rhombohedral La2Ru3Mn in R-3m | PBEsol | density of states N(E) averaged over approximately EF ± 0.2 eV 1.043 states/eV per atom | degree of spin polarisation around EF -20.46 % | isotropic shear modulus μ (Hill approximation) 17.09 GPa | Young's modulus (Voigt–Reuss–Hill average) 49.24 GPa | C11 167.8 GPa | C12 144.2 GPa
rhombohedral HfZrWC2 in R3m | r²SCAN | density of states N(E) averaged over approximately EF ± 0.2 eV 0.281 states/eV per atom
ZrAg2Ga in I4/mmm | HSE06 | density of states N(E) averaged over approximately EF ± 0.2 eV 0.408 states/eV per atom | average vF 5.728 10⁵ m/s
tetragonal Ta5Pd in P4/mmm | r²SCAN | density of states N(E) averaged over approximately EF ± 0.2 eV 0.922 states/eV per atom | ħω_p (directional average) 5.457 eV | free-carrier plasma energy in the ab plane 6.019 eV | c-axis unscreened plasma energy 4.109 eV | mean ρ0 × λ over crystal directions 8.827 10⁻¹⁶ Ω m² | ρλ figure of merit for basal-plane transport 7.316 10⁻¹⁶ Ω m²
rock salt ScSe, +2% biaxial strain parallel to (001) | r²SCAN | density of states N(E) averaged over approximately EF ± 0.2 eV 0.640 states/eV per atom | average vF 6.310 10⁵ m/s | E_strained − E_unstrained 11.19 meV atom⁻¹ | average in-plane stress (σxx + σyy)/2 (tensile > 0) 4.107 GPa
hexagonal MgCu5 in P-62m | HSE06 | density of states N(E) averaged over approximately EF ± 0.2 eV 0.246 states/eV per atom
tetragonal TlGe2Sb in I-42d | LDA | density of states N(E) averaged over approximately EF ± 0.2 eV 0.097 states/eV per atom
RhNi2Ag3 in P4/mmm, on the lattice of RhNi2Zn3 | r²SCAN+rVV10 | density of states N(E) averaged over approximately EF ± 0.2 eV 1.006 states/eV per atom | degree of spin polarisation around EF -67.27 % | maximum site-projected spin moment 0.682 μ_B
cubic Rh3Sn in Pm-3m | WC | density of states N(E) averaged over approximately EF ± 0.2 eV 1.097 states/eV per atom | average vF 3.137 10⁵ m/s | structural energy difference relative to the P63/mmc form 22.57 meV atom⁻¹
orthorhombic SnPb3C2Ge2 in Pmm2, -1.6% biaxial strain parallel to (001) | r²SCAN+SOC | density of states N(E) averaged over approximately EF ± 0.2 eV 0.238 states/eV per atom | E_strained − E_unstrained 3.719 meV atom⁻¹ | average in-plane stress (σxx + σyy)/2 (tensile > 0) -1.569 GPa
cubic PdAg3N in Pm-3m | LDA | density of states N(E) averaged over approximately EF ± 0.2 eV 0.131 states/eV per atom
tetragonal LiAg4H5 in I4/m, constrained to the LiAg4F5 lattice | PBEsol | density of states N(E) averaged over approximately EF ± 0.2 eV 0.057 states/eV per atom
hexagonal Os2N in P63/mmc | TM | density of states N(E) averaged over approximately EF ± 0.2 eV 0.656 states/eV per atom
trigonal MgYIr2Ga2 in P-3m1, (0001) biaxial strain, ε∥ = +2%, ε⊥ = 0 | r²SCAN+D3(BJ)-ATM+SOC | density of states N(E) averaged over approximately EF ± 0.2 eV 0.249 states/eV per atom | E_strained − E_unstrained 15.40 meV atom⁻¹ | average in-plane stress (σxx + σyy)/2 (tensile > 0) 6.646 GPa
hexagonal WPt5 in P-62m, uniaxial strain ε = +1% along [1-100] | r²SCAN | density of states N(E) averaged over approximately EF ± 0.2 eV 1.030 states/eV per atom | E_strained − E_unstrained 1.196 meV atom⁻¹ | tension-positive uniaxial stress 2.566 GPa
rhombohedral Co3Si2 in R-3m | HSE06 | density of states N(E) averaged over approximately EF ± 0.2 eV 0.144 states/eV per atom | degree of spin polarisation around EF 69.24 % | maximum site-projected spin moment 1.589 μ_B
tetragonal LaRu2SiAs in I4mm, (001) biaxial strain, ε∥ = +1%, ε⊥ = 0 | HSE06 | density of states N(E) averaged over approximately EF ± 0.2 eV 0.327 states/eV per atom
orthorhombic Sn3HgS4 in Cmmm | r²SCAN | density of states N(E) averaged over approximately EF ± 0.2 eV 0.160 states/eV per atom | isotropic shear modulus μ (Hill approximation) 19.41 GPa | Young's modulus (Voigt–Reuss–Hill average) 52.71 GPa | VRH Poisson's ratio 0.358 | longitudinal wave velocity of the polycrystalline aggregate 3.810 km s⁻¹ | polycrystalline shear wave velocity 1.792 km s⁻¹
hexagonal Co3Si in P63/mmc, +2.4% [0001] uniaxial strain, lateral dimensions fixed | r²SCAN | density of states N(E) averaged over approximately EF ± 0.2 eV 0.933 states/eV per atom | E_strained − E_unstrained 9.274 meV atom⁻¹ | tension-positive uniaxial stress 11.71 GPa
LaCu2Zn2 in I4/mmm, +2% biaxial strain in the (110) plane | PBEsol | density of states N(E) averaged over approximately EF ± 0.2 eV 0.626 states/eV per atom | E_strained − E_unstrained 1.985 meV atom⁻¹ | average in-plane stress (σxx + σyy)/2 (tensile > 0) 0.914 GPa
Ta2Ni3Ir in R-3m | PBEsol (remark: doubtful: the average over energy may be far from the value at the Fermi level itself, and can even change the other way) | density of states N(E) averaged over approximately EF ± 0.2 eV 1.056 states/eV per atom
orthorhombic Nd2Ni2Ga in Immm | HSE06 | density of states N(E) averaged over approximately EF ± 0.2 eV 0.545 states/eV per atom | degree of spin polarisation around EF 7.73 % | maximum site-projected spin moment 3.073 μ_B
rhombohedral ordered In0.75Ga0.25Sb in R3m | r²SCAN | density of states N(E) averaged over approximately EF ± 0.2 eV 0.028 states/eV per atom
CdY2ScN in P4/mmm, on the lattice of MgY2ScN | r²SCAN+D3(BJ)-ATM | density of states N(E) averaged over approximately EF ± 0.2 eV 0.618 states/eV per atom
monoclinic AuSn in P21/m | PBEsol | density of states N(E) averaged over approximately EF ± 0.2 eV 0.426 states/eV per atom | average vF 9.679 10⁵ m/s
TiCu2Ga in Fm-3m | TM | density of states N(E) averaged over approximately EF ± 0.2 eV 0.410 states/eV per atom | average vF 5.070 10⁵ m/s
Hf2TiSe6 in P-3m1, on the lattice of Hf2TiS6 | MS2 | density of states N(E) averaged over approximately EF ± 0.2 eV 0.148 states/eV per atom
tetragonal Zr4Ag in I4/mmm | HSE06 | density of states N(E) averaged over approximately EF ± 0.2 eV 0.757 states/eV per atom
Ti3VCN in Imm2 | r²SCAN | density of states N(E) averaged over approximately EF ± 0.2 eV 0.505 states/eV per atom
Hf2CSn MAX phase, [1-100]–[0001] shear strain: +2.25% | OFR2 | density of states N(E) averaged over approximately EF ± 0.2 eV 0.377 states/eV per atom
orthorhombic Pd3Cu2Ge in Cmmm | r²SCAN | density of states N(E) averaged over approximately EF ± 0.2 eV 0.267 states/eV per atom | isotropic shear modulus μ (Hill approximation) 54.43 GPa | Young's modulus (Voigt–Reuss–Hill average) 147.6 GPa | VRH Poisson's ratio 0.355 | longitudinal wave velocity of the polycrystalline aggregate 4.808 km s⁻¹ | polycrystalline shear wave velocity 2.278 km s⁻¹
ZrNi2Sn in Fm-3m | LDA | density of states N(E) averaged over approximately EF ± 0.2 eV 0.584 states/eV per atom | average vF 3.690 10⁵ m/s